Task: estimate the PET-OMat-S (machine-learned potential) result for Mg substituting for Ga (site 2 of 2) in Sc3In3Ga2N8 (P2/m) (1 in 4).
Answer: energy of substitution -1.4 eV

Task: estimate the r²SCAN+D3(BJ) result for vanadium at the Ti position in Ti₂NbZn₃ (P4/mmm) (sublattice concentration 1/8).
Answer: density of states within about 0.4 eV of the Fermi energy 0.530 states/eV per atom, spin polarization around the Fermi energy -0.63 %, net spin magnetization integrated over the cell 3.046 μ_B and largest atomic spin magnetic moment 2.113 μ_B

Task: estimate the r²SCAN result for Sb at the P position (4-fold site) in molybdenum diphosphide (Cmc2₁) (sublattice concentration 1/24).
Answer: unit-cell edge length a 3.170 Å, lattice parameter b 11.28 Å, lattice constant c 5.044 Å, average nearest-neighbor distance at the doped site 2.400 Å and volume change per atom 1.849 %

Q: What does PBEsol give for a neutral Se vacancy (site 2 of 3) in Ba2TiSe4 (P21/m) (28-atom cell)?
A: The net spin magnetization integrated over the cell is 1.976 μ_B and the largest atomic spin magnetic moment is 0.881 μ_B.

Q: What does r²SCAN give for Ge at the Cr position in A15 trichromium silicide (sublattice concentration 1/24)?
A: The energy of substitution is 2.0 eV.

Q: What does LDA give for the (010) face of Ba₂GeNAs (P2₁/m) (6.3 Å slab)?
A: The calculated electronic band gap is 0.2 eV.

Task: estimate the PBEsol result for AgSnSiGeTe4 (P2/m).
Answer: density of states within about 0.4 eV of the Fermi energy 0.386 states/eV per atom and mixing enthalpy with respect to P2/m AgSnGe₂Te₄ and P2/m AgSnSi₂Te₄ -1.834 meV atom⁻¹

Q: What does SG4 give for Mg3CuZn2CdSi2 (Amm2)?
A: The formation energy from the elements is -0.1 eV/atom.